Within PBEsol, the Ga5As2Sb3(11-20) surface (R3m, rhombohedral) (4.3 Å film) (remark: doubtful: it includes the strain energy of another functional's geometry) is found to have a surface energy σ of 0.5 J/m2.

Within HSE06@PBE, the (100) surface of rutile MgF2 (P42/mnm) (7.0 Å film) is found to have a CBM depth below vacuum of 2.8 eV.

Within PBE+D3(BJ), a two-dimensional (2D) nanosheet of In2TeSe (Cm, monoclinic) (1 layer) (remark: doubtful) is found to have an ionization potential of 5.6 eV.

Within r²SCAN, the (11-20) surface of V2CAs (P63/mmc) (4.6 Å film) is found to have a surface energy σ of 2.3 J/m2.